Calculated properties

AMSET without the carriers' screening of phonons (r²SCAN's bands fitted to HSE06's, with spin-orbit coupling) gives Bi1 Cu3 La3 Sb3 (space group R3c, no. 161) (temperature: 900, bands: hse06, carriers: holes, doping: 19) a Seebeck coefficient calculated with AMSET at 900 K and a hole concentration of 10¹⁹ cm⁻³ of -19 μV K⁻¹, a maximum p-type power factor at 900 K from AMSET of 58.2 μW/(cm K²), a doping-optimised p-type AMSET power factor along the most favourable axis at 900 K of 67.4 μW/(cm K²), a best-to-worst-axis S²σ ratio at 900 K from AMSET, at the hole concentration that maximises the best-axis S²σ of 1.3 and a p-type zT_max at 900 K for an assumed κ_lat of 1.56.
r²SCAN predicts that Ga4BiSb3 (space group I-42m) has an incompressibility of 50 GPa.
HSEsol predicts that Al1 As3 Ga2 (space group Imm2, no. 44) has a formation energy from the elements of -0.50 eV per atom.
r²SCAN gives B2 Fe1 Ni1 (space group Pmc21, no. 26) a formation energy from the elements of -0.26 eV per atom.